First-principles data

Crystal; Space group; System; Theory; Result
Mo2GaB2; Cmmm; -; a learned potential, quasi-harmonic to first order, on a structure that the potential relaxed and DFT didn't; thermal expansion along c at 300 K by a learned potential 5.9 10⁻⁶/K
Ti2PtSb3; P-4m2; -; a learned potential, on a structure that the potential relaxed and DFT didn't; "volume by a learned potential, on a structure that it relaxed and DFT didn't 19.92 Å³ per atom; formation energy by a learned potential, on a structure that it relaxed and DFT didn't -0.476 eV per atom; energy above rivals by a learned potential, on a structure that it relaxed and DFT didn't 143 meV per atom"
Tl2CdSe2; P-4m2; -; r2SCAN+rVV10; net moment 0.00 μB/atom
CsRb2LuF6; P21; -; r²SCAN; volume 21.1 Å³/atom
SrAs2O6; P-31m; -; HSE; "computed least direct gap 6.00 eV; density 4.96 g/cm³; energy above competing phases -80 meV/atom"
KSr3SbTe5; R3m; no spin; r2SCAN+rVV10; energy of formation -1.33 eV/atom
SbAsO4; Pnma; -; HSE; net moment 0.00 μB/atom
LuCo2SiC; Cmcm; -; r2SCAN+rVV10; "share of sunlight that a flat surface absorbs 49 %; plasmonic quality −ε1/ε2 at 633 nm 0.00; reflectance at 633 nm 53 %"
ScNb7; P4/mmm; NSP calculation; r²SCAN; volume 18.7 Å³/atom
RbAuBrCl2; C2/m; -; r2SCAN+rVV10; volume 29.8 Å³/atom
Sr6HgIn4; P4/mmm; -; r²SCAN; volume 35.9 Å³/atom
RbNaHfO3; Cmcm; -; HSE; computed band gap 5.34 eV
TiMoS; P4/nmm; -; r2SCAN+D4; net moment 0.00 μB/atom
RhBi2; C2/m; -; r2SCAN+rVV10; energy of formation 0.13 eV/atom
Pa2Re3Al9; Cmcm; -; r²SCAN; "mean linear thermal expansion at 300 K in the full quasi-harmonic approximation by r2SCAN 8.4 10⁻⁶/K; share of the positive part of the expansion at 300 K that modes with a negative Grüneisen parameter cancel, by r2SCAN 0.0 %"
Cs2NaBiCl6; Fm-3m; -; r2SCAN, of the electrons alone; "birefringence 0.000; refractive index 1.722"
LaAgSe2; P21/c; -; r²SCAN; "density 6.60 g/cm³; energy above competing phases -14 meV/atom; cohesive energy 4.50 eV/atom"
K4AuBi3; C2; NSP calculation; r2SCAN+rVV10; "density 5.41 g/cm³; cohesive energy 2.33 eV/atom"
skippenite (Bi2TeSe2); R-3m; -; r2SCAN+rVV10; net moment 0.00 μB/atom
Li8HfO6; R-3; -; r²SCAN; mean electron mass 2.15 m_e
Ga2GeSe4; R-3m; -; r2SCAN+D4; volume 24.8 Å³/atom
Ba2AgSb; Fm-3m; -; HSE; "electronic permittivity 20.23; lowest optical vibration at Γ 58 cm⁻¹; highest vibration at Γ, with the longitudinal shift 116 cm⁻¹"
lithium hydrogen fluoride (LiHF2); Pmn21; gap: G0W0; the Bethe-Salpeter equation (on r2SCAN's bands); "binding energy of the lowest singlet exciton by the Bethe-Salpeter equation 2.460 eV; separation of the lowest singlet from the first that isn't dark 0.000 meV; height of the lowest singlet exciton above the lowest triplet 301.2 meV"
Rb2BeSiO4; F-43m; -; DFT-LDA; volume 12.9 Å³/atom
Sr2PtH4; I4/mmm; -; r²SCAN; energy of formation -0.70 eV/atom
Sb2Br9; P-3m1; -; r2SCAN+rVV10, from the optical spectrum; plasma energy of the free electrons 1.58 eV
Nb6GaTe; Pm-3; (221) surface; GGA-PBEsol; work function 3.80 eV
Ti2PNCl2; P-3m1; -; optB86b-vdW; volume 16.2 Å³/atom
RbAg2PS4; I-42m; -; HSE; computed least direct gap 2.77 eV
pyrite-type zinc disulfide; -; -; r²SCAN; net moment 0.00 μB/atom
CaBeI4; I41/a; -; r2SCAN+rVV10; net moment 0.00 μB/atom
BaPtH4; P21/c; -; r2SCAN+rVV10; "density 6.69 g/cm³; energy above competing phases 9 meV/atom; cohesive energy 3.59 eV/atom"